Computed values

- monoclinic HfO2, Ta_{Hf}-N_{O}, charge -1, spin 1/2, on the O site with 4 Hf at a mean 2.20 Å, about C1 symmetry, nucleus: O with 3 Hf at 2.14 to 2.22 Å and 1 Ta at 2.18 Å, 2.18 Å from the atom with the most spin: DD-PBE0 on HSE06 geometries isotropic ¹⁷O hyperfine coupling a 0.63 MHz, axial ¹⁷O hyperfine coupling b (A∥ = a + 2b) -5.27 MHz, quadrupole coupling eQVzz/h of ¹⁷O -1.39 MHz, net spin on the atom (in its Voronoi cell) 0.051 electrons
- baddeleyite (ZrO2), Si_{Zr}-La_{Zr}, charge 0, spin 1/2, about C1 symmetry, nucleus: O with 1 Si at 1.69 Å, 1 Zr at 2.20 Å and 1 La at 2.55 Å, 2.13 Å from the atom with the most spin: DD-PBE0 on HSE06 geometries (remark: a lower, rearranged state exists) isotropic ¹⁷O hyperfine coupling a -76.4 MHz, axial ¹⁷O hyperfine coupling b (A∥ = a + 2b) -43.0 MHz, quadrupole coupling eQVzz/h of ¹⁷O 5.15 MHz, net spin on the atom (in its Voronoi cell) 0.255 electrons
- theta-Al2O3, N_{O}-Ga_{Al}, charge 0, spin 1/2, on the Al site with 4 O at a mean 1.77 Å and the O site with 3 Al at a mean 1.79 Å, about C1 symmetry, nucleus: O with 3 Al at 1.76 to 1.88 Å, 2.9 Å from the atom with the most spin: r2SCAN on HSE06 geometries (remark: in a test radical the isotropic part was over 25% off the all-electron value) isotropic ¹⁷O hyperfine coupling a -4.99 MHz, axial ¹⁷O hyperfine coupling b (A∥ = a + 2b) -4.35 MHz